Simulation summary

| Compound | Symmetry | Case | Method | Remark | Result |
|---|---|---|---|---|---|
| Ga13 In2 O24 Rh1 | #1 | - | r²SCANh | - | calculated SOC-corrected band gap 2.70 eV; crystal density 6.19 g cm⁻³; decomposition energy (negative if stable) 8 meV/atom |
| In3 K1 O12 Ta3 W1 (0001) surface | #166 | - | r²SCAN | - | surface energy per unit area 0.9 J/m² |
| Ga8 Sb3 Se8 | #147 | - | an optimally tuned hybrid (PBE-based, with a spin-orbit correction) | - | calculated smallest vertical gap minus fundamental gap at the optimally tuned hybrid level 0.00 eV |
| trigonal strontium digermanide | - | - | r²SCAN+rVV10 | - | magnetic moment per atom 0.0 μB/atom |
| Al1 In1 O3 | #15 | - | r²SCAN | - | magnetic moment per atom 0.0 μB/atom |
| F1 O35 Pb12 Tc1 Ti11 | #42 | - | r²SCAN | - | crystal density 7.61 g cm⁻³; decomposition energy (negative if stable) 21 meV/atom; atomization energy per atom 5.66 eV atom⁻¹ |
| Ag3InSb2S6 | R3 | (10-11) surface | r²SCAN+rVV10 | may be polar | surface energy per unit area 0.6 J/m² |
| Ba16 Gd1 O40 Sc15 (100) surface | #6 | - | r²SCAN | - | surface energy per unit area 0.9 J/m² |
| As1 Ga3 In1 Sb3 | #156 | - | r²SCAN+rVV10 | - | shear elastic modulus 33 GPa; Young's modulus (Y) 83 GPa |
| Na4 O5 Te1 | #2 | - | r²SCAN | - | magnetic moment per atom 0.0 μB/atom |
| alpha-tungsten trioxide | #129 | - | r²SCAN | - | crystal elongation from the Wulff construction 1; flatness of the Wulff polyhedron 1.96; area fraction of the dominant facet family in the Wulff shape 80 %; weighted surface energy of the Wulff shape 0.48 J/m²; formation energy at a particle size of 5 nm -2.243 eV atom⁻¹; equilibrium crystal shape (ECS) sphericity Ψ 0.82 |
| Hf1 O6 Ti2 (10-11) surface | #162 | - | r²SCAN | - | surface energy per unit area 1.0 J/m² |
| TiMo2B4 | Immm | (015) surface | r²SCAN | - | surface energy per unit area 2.7 J/m² |
| Ti4Mo6CuC8As3 | Aem2 | - | r²SCAN | - | formation enthalpy -0.4 eV atom⁻¹ |
| B4 Mg1 O10 Y2 | #14 | - | r²SCAN | - | formation enthalpy -3.1 eV atom⁻¹ |
| Cr1 Ga2 Te4 | #164 | - | r²SCAN+rVV10 | - | E_exf 18.3 meV Å⁻²; exfoliation energy per unit area without the van der Waals term 4.8 meV Å⁻² |
| Ra4 Sb3 | #220 | - | GGA-PBEsol | - | atomic volume 43 Å³/atom |
| Al1 Pt1 V1 | #216 | - | r²SCAN | - | atomic volume 17 Å³/atom |
| B9 Mn8 Si2 V1 (010) surface | #63 | - | r²SCAN | - | work function Φ 4.2 eV |
| Ga2 O9 Sb4 | #114 | - | G0W0@r²SCAN (with r²SCAN's spin-orbit coupling added) | - | calculated minimum direct band gap (G0W0+SOC) 2.84 eV; calculated minimum direct gap minus fundamental gap from G0W0 with spin-orbit coupling 0.00 eV |
| Cu2 O13 Ti6 | #12 | - | r²SCAN | - | bulk modulus K 175 GPa |
| LiAlC | Pnma | - | TASK | - | excess of the minimum direct energy gap over Eg (DFT, TASK functional) 0.00 eV |
| Re9Al8Si10 | I4mm | - | r²SCAN | - | crystal density 9.98 g cm⁻³; decomposition energy (negative if stable) 29 meV/atom; atomization energy per atom 5.79 eV atom⁻¹; Fermi-level density of states 0.14 per eV per atom |
| Al2 Mg1 Te4 | #121 | - | r²SCAN+rVV10 | - | formation enthalpy -0.7 eV atom⁻¹ |